Task: estimate the r²SCAN result for ordered Ge0.5Si0.5O2 in C2.
Answer: theoretical smallest direct gap 4.963 eV